DFT results

Task: estimate the DFT-HSE06 result for the scandium–titanium complex (Sc_Mg–Ti_Mg) in magnesium oxide (charge 0, spin 3/2, about C2v symmetry).
Answer: net spin on all the Mg atoms 0.13 electrons, net spin on all the O atoms 0.45 electrons, net spin on all the Sc atoms 0.47 electrons and net spin on all the Ti atoms 1.96 electrons

Task: estimate the PBEsol on HSE06 geometries result for the magnesium–tantalum complex (Mg_Zr–Ta_Zr) in baddeleyite (zirconia) (charge -2, spin 1/2, about C1 symmetry).
Answer: net spin on all the Mg atoms 0.00 electrons, net spin on all the O atoms 0.28 electrons, net spin on all the Ta atoms 0.46 electrons and net spin on all the Zr atoms 0.26 electrons

Task: estimate the r²SCAN on HSE06 geometries result for the magnesium–sulfur complex (Mg_Si–S_O) in α-quartz silica (charge -1, spin 1/2, about C1 symmetry).
Answer: net spin on all the Mg atoms 0.00 electrons, net spin on all the O atoms 0.24 electrons, net spin on all the S atoms 0.74 electrons and net spin on all the Si atoms 0.02 electrons